Simulation summary

* titanium orthosilicate in Cmmm, no. 65: DFT (PBEsol) cell length a 6.239 angstrom, b 6.294 angstrom, c-axis lattice parameter 2.786 angstrom, theoretical density 4.249 g/cm3, mean nearest-neighbour distance 1.826 angstrom
* TaCrC2 in P-6m2, no. 187, under 20 GPa: DFT (PBE) cell length a 3.485 angstrom, c-axis lattice parameter 4.141 angstrom, theoretical density 9.794 g/cm3, mean nearest-neighbour distance 2.012 angstrom, minimum first-shell coordination distance d_min of Ta 2.012 angstrom, longest Ta bond length in the first coordination shell 2.071 angstrom
* bismuth ferrite in R3m, no. 160, under 8 GPa: DFT (PBEsol) cell length a 5.322 angstrom, c-axis lattice parameter 6.657 angstrom, theoretical density 9.545 g/cm3, mean nearest-neighbour distance 1.963 angstrom, minimum first-shell coordination distance d_min of Bi 2.303 angstrom, longest Bi bond length in the first coordination shell 2.303 angstrom; vs observed: BiFeO3 (rhombohedral R3c) at ambient pressure: density 8.33 g/cm³ (powder, X-ray density, XRD Rietveld)
* CoPt2NiSi4 in Pm, no. 6, (010) in-plane biaxial strain of -1%: r2SCAN meta-GGA cell length a 5.224 angstrom, b 3.501 angstrom, c-axis lattice parameter 5.805 angstrom, theoretical density 9.699 g/cm3, mean nearest-neighbour distance 2.314 angstrom, minimum first-shell coordination distance d_min of Pt 2.418 angstrom
* Cd2ZnCl6 in P-3m1: r2SCAN+D3(BJ) cell length a 3.725 angstrom, c-axis lattice parameter 17.50 angstrom, theoretical density 3.970 g/cm3, mean nearest-neighbour distance 2.583 angstrom, minimum first-shell coordination distance d_min of Cl 2.507 angstrom, longest Cl bond length in the first coordination shell 2.621 angstrom
* Li3Co2CuO6 in C2/m, no. 12: DFT (PBEsol) cell length a 12.48 angstrom, b 2.826 angstrom, c-axis lattice parameter 5.689 angstrom, theoretical density 5.059 g/cm3, mean nearest-neighbour distance 1.939 angstrom, conventional-cell β 102.6 °
* TaWC2 in R-3m, no. 166: DFT-LDA cell length a 3.097 angstrom, c-axis lattice parameter 15.14 angstrom, theoretical density 15.41 g/cm3, mean nearest-neighbour distance 2.182 angstrom, minimum first-shell coordination distance d_min of W 2.177 angstrom, longest W bond length in the first coordination shell 2.177 angstrom
* PbCdSSe in R3m, no. 160, (0001) in-plane biaxial strain of +3%: r2SCAN+rVV10 cell length a 4.138 angstrom, c-axis lattice parameter 20.56 angstrom, theoretical density 7.034 g/cm3, mean nearest-neighbour distance 2.847 angstrom, minimum first-shell coordination distance d_min of Pb 3.029 angstrom, longest Pb bond length in the first coordination shell 3.108 angstrom
* cubic perovskite lanthanum aluminate: DFT (PBEsol) cell length a 3.776 angstrom, theoretical density 6.599 g/cm3, mean nearest-neighbour distance 2.044 angstrom, minimum first-shell coordination distance d_min of O 1.888 angstrom, longest O bond length in the first coordination shell 1.888 angstrom; vs observed: a = 3.79 Å (E2_1 (perovskite type), listed as cubic, diffraction); LaAlO3 (rhombohedral perovskite, R-3c): density 6.51 g/cm³
* Ta6O13 in C2/m, no. 12, (001) in-plane biaxial strain of +0.8%: DFT (PBE) cell length a 12.38 angstrom, b 4.095 angstrom, c-axis lattice parameter 10.59 angstrom, theoretical density 8.124 g/cm3, mean nearest-neighbour distance 1.947 angstrom, minimum first-shell coordination distance d_min of Ta 1.814 angstrom
* RuCuAl12 in Amm2: DFT (PBEsol) cell length a 8.818 angstrom, b 7.507 angstrom, c-axis lattice parameter 6.606 angstrom, theoretical density 3.709 g/cm3, mean nearest-neighbour distance 2.558 angstrom, minimum first-shell coordination distance d_min of Ru 2.498 angstrom
* LiMg6MnO8 in P4/mmm, no. 123: DFT (PBEsol) cell length a 4.196 angstrom, c-axis lattice parameter 8.399 angstrom, theoretical density 3.769 g/cm3, mean nearest-neighbour distance 2.024 angstrom
* ordered Hf0.5Zr0.5O2 in P-4m2, no. 115, -0.5% [001] uniaxial strain: DFT (PBE) cell length a 3.610 angstrom, c-axis lattice parameter 5.220 angstrom, theoretical density 8.146 g/cm3, mean nearest-neighbour distance 2.079 angstrom, minimum first-shell coordination distance d_min of Zr 2.079 angstrom, longest Zr bond length in the first coordination shell 2.079 angstrom
* ordered Ni3Ga0.5Al0.5 in P4/mmm, no. 123, (001) in-plane biaxial strain of +1%: DFT (PBEsol) cell length a 3.558 angstrom, c-axis lattice parameter 6.960 angstrom, theoretical density 8.458 g/cm3, mean nearest-neighbour distance 2.488 angstrom, minimum first-shell coordination distance d_min of Al 2.487 angstrom, longest Al bond length in the first coordination shell 2.516 angstrom
* BaSb2 in P21/m: DFT (PBEsol) cell length a 5.189 angstrom, b 4.393 angstrom, c-axis lattice parameter 9.151 angstrom, theoretical density 6.192 g/cm3, mean nearest-neighbour distance 3.114 angstrom, conventional-cell β 101.7 °
* Na2CoGaO4 in C2/m: DFT (PBEsol) cell length a 10.61 angstrom, b 2.939 angstrom, c-axis lattice parameter 5.080 angstrom, theoretical density 5.066 g/cm3, mean nearest-neighbour distance 2.044 angstrom, conventional-cell β 99.01 °